Relaxed structures from a DFT study of the reaction Rh(CH2CHCHCH2)(Cp)* → Rh(Cp)* + CH2CHCHCH2* on Rh(211) precovered with 7.9 O per nm²

They can include metastable forms and reference structures, such as a clean host or a free molecule. Learned potentials proposed many of the starting structures, and made any amorphous part.

A slab (O14Rh120), relaxed in rev-vdW-DF2 with the first 60 atoms held:
134
Lattice="13.4753 0 0 -2.6951 13.2031 0 0 0 27.5" pbc="T T F"
Rh 6.738 0 6
Rh -0.27 1.32 6
Rh 6.199 2.641 6
Rh -0.808 3.961 6
Rh 5.66 5.281 6
Rh -1.347 6.601 6
Rh 5.121 7.922 6
Rh -1.887 9.242 6
Rh 4.582 10.562 6
Rh -2.426 11.883 6
Rh 2.156 0.44 6.778
Rh 8.624 1.76 6.778
Rh 1.617 3.081 6.778
Rh 8.085 4.401 6.778
Rh 1.078 5.721 6.778
Rh 7.546 7.042 6.778
Rh 0.539 8.362 6.778
Rh 7.007 9.682 6.778
Rh 0 11.002 6.778
Rh 6.468 12.323 6.778
Rh 11.05 0.88 7.556
Rh 4.043 2.2 7.556
Rh 10.511 3.521 7.556
Rh 3.504 4.841 7.556
Rh 9.972 6.161 7.556
Rh 2.965 7.482 7.556
Rh 9.433 8.802 7.556
Rh 2.426 10.122 7.556
Rh 8.894 11.443 7.556
Rh 1.887 12.763 7.556
Rh 0 0 8.334
Rh 6.468 1.32 8.334
Rh -0.539 2.641 8.334
Rh 5.929 3.961 8.334
Rh -1.078 5.281 8.334
Rh 5.39 6.601 8.334
Rh -1.617 7.922 8.334
Rh 4.851 9.242 8.334
Rh -2.156 10.562 8.334
Rh 4.312 11.883 8.334
Rh 8.894 0.44 9.112
Rh 1.887 1.76 9.112
Rh 8.355 3.081 9.112
Rh 1.347 4.401 9.112
Rh 7.816 5.721 9.112
Rh 0.808 7.042 9.112
Rh 7.277 8.362 9.112
Rh 0.27 9.682 9.112
Rh 6.738 11.002 9.112
Rh -0.269 12.323 9.112
Rh 4.312 0.88 9.89
Rh 10.78 2.2 9.89
Rh 3.773 3.521 9.89
Rh 10.241 4.841 9.89
Rh 3.234 6.161 9.89
Rh 9.702 7.482 9.89
Rh 2.695 8.802 9.89
Rh 9.163 10.122 9.89
Rh 2.156 11.443 9.89
Rh 8.624 12.763 9.89
Rh 12.111 6.624 10.642
Rh 5.111 7.9 10.646
Rh 11.578 9.271 10.647
Rh 4.579 10.528 10.643
Rh 11.028 11.896 10.623
Rh 4.045 13.184 10.612
Rh 13.187 1.334 10.682
Rh 6.186 2.617 10.662
Rh 12.646 3.985 10.684
Rh 5.642 5.251 10.677
Rh 2.127 0.472 11.43
Rh 8.592 1.745 11.412
Rh 1.601 3.099 11.417
Rh 8.046 4.38 11.427
Rh 7.537 7.027 11.369
Rh 0.536 8.38 11.368
Rh 6.982 9.646 11.42
Rh -0.01 11.02 11.425
Rh 6.463 12.31 11.375
Rh 1.03 5.731 11.454
Rh 11.048 0.879 12.186
Rh 4.014 2.193 12.209
Rh 10.502 3.507 12.17
Rh 3.473 4.864 12.175
Rh 9.946 6.145 12.159
Rh 2.947 7.499 12.173
Rh 9.449 8.791 12.168
Rh 2.423 10.156 12.159
Rh 8.866 11.45 12.186
Rh 1.858 12.763 12.186
Rh 4.378 11.796 12.928
Rh 13.425 0.036 13.031
Rh 6.502 1.194 12.996
Rh 12.845 2.667 13.044
Rh 5.412 6.516 13.015
Rh -1.602 8.051 12.962
Rh 11.287 10.631 13.029
Rh 5.945 3.861 13.083
Rh 12.3 5.406 13.104
Rh 4.863 9.186 13.064
Rh 8.88 0.338 13.669
Rh 8.359 3.004 13.72
Rh 7.847 5.658 13.737
Rh 0.816 7.153 13.739
Rh 6.766 10.959 13.708
Rh 1.219 4.546 13.829
Rh 7.356 8.336 13.786
Rh 0.246 9.825 13.785
Rh -0.3 12.462 13.825
Rh 1.854 1.869 13.857
Rh 9.856 7.454 14.446
Rh 9.107 10.049 14.42
O -2.123 11.999 14.499
Rh 8.561 12.628 14.544
Rh 10.701 2.105 14.631
Rh 10.164 4.689 14.637
Rh 2.681 9.119 14.599
Rh 2.464 11.766 14.636
O 0.38 2.939 14.683
Rh 3.737 4.011 14.7
Rh 3.324 6.6 14.665
O 6.558 6.781 14.669
O -0.548 8.225 14.659
O 6.135 0.348 14.785
Rh 4.537 1.488 14.889
O 11.35 6.139 14.868
O 4.364 8.255 14.86
O 5.541 3.289 14.954
O 0.96 12.952 15.254
O 2.314 5.119 15.399
O 1.388 10.285 15.356
O 2.905 2.316 15.512
O 9.251 3.205 15.49
O 11.342 0.76 15.815
